Computed values

triclinic MgV5O12 [P1, no. 1] by r2SCAN+U and HSE06 -> static k value 10.1
orthorhombic Ba2FeSbS5 [Pnma, no. 62] by r2SCAN+rVV10 and PBEsol+U -> max. polar LO freq. 402 cm^-1
orthorhombic manganese(II) aluminate [Imma, no. 74], temp. 300 K by r2SCAN+U -> phonon thermal conductivity 15 W/(m K), lattice thermal conductivity κl in the absence of isotopic disorder 15 W/(m K), polycrystalline lattice thermal conductivity (100 nm grain size) 8.6 W/(m K), thermal diffusivity α (lattice only) 5.1 mm²/s, isochoric heat capacity per unit volume 2.97 MJ/(m³ K), anharmonic linewidth/frequency (heat-capacity-weighted, %) 1.4
MgCdTe2 [I-42d] by DFT-r2SCAN -> ordinary index of refraction no (E ⊥ c) 2.450, index of refraction for c-polarized light 2.454